Calculated properties

We ran WC on orthorhombic Ag₁₀Au₂AlSn₃ [Pmm2] (near configuration) and found that its density of states within about 0.4 eV of the Fermi level is 0.284 states/eV per atom.

When cubic K₂MnCl₆ [Fm3̄m] is calculated with r²SCAN+rVV10, the magnetic moment is 0.33 μB/atom.

When a cubic ScPtAgZn(110) slab [F4̄3m] (11.3 Å thick) is calculated with r²SCAN+rVV10+SOC, the surface energy is 1.41 J/m2.

When a Hf-for-Ta substitution (Hf_Ta) in tetragonal TaRhAl₂ [P4/mmm] (substituted fraction x = 1/8) is calculated with r2SCAN meta-GGA, the substitution energy is -0.34 eV.

We ran HSE06 hybrid DFT on NbN [Pm-3m] and found that its density of states within about 0.4 eV of the Fermi level is 0.601 states/eV per atom.

We ran r2SCAN meta-GGA on tetragonal ordered Sr₀.₅Ca₂.₅Mg₂ [P4/mmm] and found that its density of states within about 0.4 eV of the Fermi level is 0.888 states/eV per atom.

When a tetragonal AgCuAl₃(110) slab [I4mm] (7.9 Å thick) is calculated with DFT (PBEsol), the surface energy is 1.24 J/m2.

We ran DFT-LDA on SrCaZr2O6 [Pmn21] and found that its electron effective mass is 0.81 m_e.

When a Ca-for-Ag substitution (Ca_Ag) in L1₂-ordered Pt₃Ag (substituted fraction x = 1/8) is calculated with BEEF-vdW (remark: doubtful: it includes the strain energy of another functional's geometry), the substitution energy is -2.24 eV.

We ran r2SCAN meta-GGA on a Bi-for-S substitution (Bi_S) (next to 3 Cd and 1 Mg) in monoclinic Mg₂Cd₃HgS₆ [Cm] (substituted fraction x = 1/18) and found that its substitution energy is 3.56 eV.

We ran PET-MAD-S 1.6 (machine-learned potential) on monoclinic ordered Hf₀.₅Zr₁.₅Pt₂AlBi [C2] and found that its volume is 21.4 Å³/atom.

When tetragonal Zn₇Al [I4/mmm] is calculated with r²SCAN+D3(BJ), the volume is 14.2 Å³/atom.

We ran GAM on a N-for-O substitution (N_O) (next to 5 Hf and 1 Zr) in triclinic Hf₃ZrO [P1] (substituted fraction x = 1/6) and found that its density of states within about 0.4 eV of the Fermi level is 0.610 states/eV per atom.

When orthorhombic Sc₇Ge₂Te₂ [Imm2] is calculated with PET-OMat-S (machine-learned potential), the formation energy is -0.82 eV/atom.

When an orthorhombic YGe₂NbO₆(010) slab [Amm2] (6.2 Å thick) is calculated with r²SCAN+D3(BJ)-ATM, the ionization potential is 6.47 eV.

We ran r2SCAN meta-GGA on Cd substituting for Sn in MoSn2 [I4/mcm] (1 in 16) and found that its density of states within about 0.4 eV of the Fermi level is 0.475 states/eV per atom.

As measured, Sb2Se3 (Pnma) has an electron affinity of 4.15 eV. We ran TM on a 2D sheet of monoclinic Sb₂Se₃ [P2₁/c] (1-layer slab) and found that its electron affinity is 3.75 eV.

When hexagonal CaHSBr [P6₃mc] is calculated with TASK, the calculated smallest direct gap is 6.278 eV.

Experimentally, bulk ZnTe (F-43m) has a band gap of 2.26 eV (298 K). When a tetragonal ZnTe(100) slab [P4₂/mnm] (11.1 Å thick) is calculated with DFT-LDA, the calculated band gap is 1.48 eV.

When the neutral Pt vacancy (V_Pt) (next to 4 Pd and 8 Pt) in tetragonal Pt₆PdSn [P4/mmm] (32-atom supercell, elemental reference states) is calculated with r²SCAN+SOC (remark: doubtful: it includes the strain energy of another functional's geometry), the formation energy is 1.52 eV.

We ran r2SCAN meta-GGA on a Sr-for-In substitution (Sr_In) in pyrochlore In₂Ge₂O₇ (substituted fraction x = 1/8) and found that its substitution energy is -0.88 eV.

When the (100) surface of Pt2PdB [Cmcm] (5.1 Å film) is calculated with HSE06 hybrid DFT, the calculated band gap is 0.00 eV.

We ran DFT (PBEsol) on a 2D sheet of ordered Sn₀.₈Ge₀.₂SSe (remark: doubtful) and found that its electron affinity is 5.62 eV.

We ran MACE-MPA-0 (machine-learned potential) on rhombohedral VZrCN [R3̄m] and found that its bulk modulus is 249 GPa.

When orthorhombic ordered CdS₀.₆Se₀.₂Te₀.₂ [Imm2] is calculated with DFT (PBEsol), the formation energy is -0.56 eV/atom.

We ran SCAN+rVV10 on rhombohedral Ag₃SbSe₃ [R3̄] and found that its calculated widest gap near the Fermi level is 0.598 eV and its calculated gap between filled and empty levels is 0.598 eV.

When a tetragonal SrMgPt₂Zn(100) slab [I4̄m2] (4.2 Å thick) is calculated with DFT-LDA, the work function is 2.99 eV.

When the (110) surface of Fe8Zn [I4/mmm] (11.9 Å film) is calculated with r²SCAN+rVV10, the density of states within about 0.2 eV of the Fermi level is 0.714 states/eV per atom, the spin polarisation near the Fermi level is -58.90 % and the largest spin moment on one atom is 3.042 μB.

When a S-for-As substitution (S_As) (site 4 of 4) in triclinic ordered Ga₀.₆Al₀.₄P₀.₂As₀.₈ [P1] (substituted fraction x = 1/12) is calculated with MACE-MPA-0 (machine-learned potential), the substitution energy is -0.32 eV.

When the neutral K vacancy (V_K) in rhombohedral KTlCl₂ [R3̄m] (28-atom host supercell) is calculated with r2SCAN meta-GGA, the net spin moment of the cell is 1 μB and the largest spin moment on one atom is 0.074 μB.

We ran DFT (PBEsol) on a Be-for-Fe substitution (Be_Fe) (next to 4 Al and 4 Fe) in D03-ordered Fe₃Al (substituted fraction x = 1/24) and found that its lattice constant a is 5.649 Å, its mean distance from the doped site to its 8 nearest neighbours is 2.441 Å and its change in volume per atom is -0.677 %.

When CoCu [P4/nmm] is calculated with MACE-MPA-0 (machine-learned potential), the bulk modulus is 142 GPa.